Computed values

DFT-r2SCAN run on β-Si3N4 (P63/m), B on N's site, on the 2c site with 3 Si neighbours at a mean 1.73 Å (remark: the spin is unsure) finished: local moment on the B atom (charge +1, in its PAW sphere) = 0.24 μB, local moment on the B atom (charge -1, in its PAW sphere) = 0.31 μB